DFT results

Si0.5Ge0.5(100)-(2×1), with one H on each dimer atom, then modified (added HF: 0.8 per nm²), recoil ejection of GeH2 from the surface, kick along the outward normal to the group GeH2 as a whole, which has 1 Ge-Si and 1 Ge-Ge bonds to the surface and whose Ge lies 1.38 Å below the highest atom, 1.22 nm² cell at 0 K, one trajectory after a recoil of 5.391 eV by r2SCAN molecular dynamics -> atomic-sphere magnetic moment of the GeH2 group at t = 494.8 fs 0.00 Bohr magnetons